DFT results

## GaTa4Se8 (F-43m)
DFT (r2SCAN) results
unscreened Drude plasma energy: 1.29 eV
energy of the lowest plasmon mode: 20.64 eV
opaque-surface solar absorptance α_sol: 67 %
VLT (10 nm film): 44 %
average imaginary part of the interband relative permittivity (800–2500 nm): 3.8

## Au1 Pd3 (Pmmn)
DFT (r2SCAN) results
average net Bader charge per Pd atom: 0.06 e
average net Bader charge per Au atom: -0.17 e